H-covered Si(001)-2×1, strained by −1.5% in its plane, reaction H* + H* → H2(g) (recombinative desorption; both atoms leave one Si atom) with both atoms from the first of two neighbouring top atoms that aren't dimerised (SiH-H and SiH-H), 2.29 nm² cell by r2SCAN+rVV10 → zero-point correction to the activation barrier -0.11 eV, zero-point correction to the reaction energy (to the separated products) -0.16 eV
Ca–I pair (neutral atoms, isolated), lowest electronic state found, head-on collision, by centre-of-mass energy by scalar-relativistic CCSD(T) (remark: not checked against measurements) → distance of closest approach (at 1000 eV) 0.609 Å, distance of closest approach (at 3000 eV) 0.4172 Å
orthorhombic Hf0.5Zr0.5O2(100) on amorphous SiO2, interstitial H (charge +1; 4.0 Å into the orthorhombic Hf0.5Zr0.5O2 from the interface; nearest its centre are H at 0.0 Å, O at 1.0 Å and O at 2.0 Å) in a stack by PBEsol on HSE06 geometries (remark: atoms' shifts narrowly missed their lab check; one small model of the interface; the alloy is an ordered stand-in) → initial-state O 1s binding-energy shift caused by the defect (one atom 2.6 Å from the defect's centre, the lower in value of 2 sorts there) 0.13 eV, initial-state O 1s binding-energy shift caused by the defect (one atom 2.6 Å from the defect's centre, the higher in value of 2 sorts there) 0.22 eV, initial-state O 1s binding-energy shift caused by the defect (one atom 2.7 Å from the defect's centre) 0.20 eV, initial-state Hf 4f binding-energy shift caused by the defect (one atom 2.7 Å from the defect's centre, the lower in value of 2 sorts there) 0.12 eV, initial-state Hf 4f binding-energy shift caused by the defect (mean over 2 atoms 2.7 Å from the defect's centre, the higher in value of 2 sorts there) 0.20 eV, initial-state Zr 3d binding-energy shift caused by the defect (one atom 3.0 Å from the defect's centre) 0.18 eV
formation of Al(CH₃)₂ and HCl from AlH(CH₃)₂ and a free Cl atom via gas-phase abstraction by r2SCAN-D4 on a saddle from the learned potential OrbMol-v2 (remark: not checked against measurements; DFT didn't confirm this saddle) → transition-state electronic energy relative to the separated reactants (doublet path) -116.0 kJ/mol